Computed values

Ir₃Rh, (111) film, about 9 Å thick
functional: r2SCAN meta-GGA
E_vac − EF: 5.4 eV

D019 WIr₃ (P6₃/mmc), (101̄1) slab, 16.1 Å film
functional: r2SCAN meta-GGA
E_vac − EF: 4.9 eV

HfGeS (P4/nmm), (100) slab, 5.4 Å film
functional: r2SCAN meta-GGA
E_vac − EF: 4.4 eV

V₅GaGe₂ (I4/mcm), (101) slab, 6.4 Å film
functional: r2SCAN meta-GGA
E_vac − EF: 4.2 eV

HfZrNb2Si2 (I4mm), (100) surface, 3.8 Å film
functional: rev-vdW-DF2
E_vac − EF: 4.0 eV

SnAu (Pm-3m), (110) surface, 12.3 Å film
functional: DFT (PBEsol)
E_vac − EF: 4.4 eV

CoPt₃ (Pmmm), (110) slab, 8.8 Å film
functional: vdW-DF
E_vac − EF: 5.3 eV

Zr₂O (P4₂/mnm), (001) slab, 9.8 Å film
functional: r²SCAN+D3(BJ)-ATM
E_vac − EF: 3.3 eV

TiV₃ (Cmcm), (001) slab, 8.4 Å film
functional: HSE06 hybrid DFT
E_vac − EF: 4.6 eV

NiAsS (Pca2₁), (100) slab, 11.2 Å film
functional: DFT-LDA
E_vac − EF: 5.1 eV

TaRh₂Al, (110) film, about 10 Å thick, with Sn for the outermost Al
functional: HSE06 hybrid DFT
E_vac − EF: 4.5 eV

Y₄Ag₃Zn (P4/mmm), (110) slab, 5.0 Å film
functional: HSE06 hybrid DFT
E_vac − EF: 3.3 eV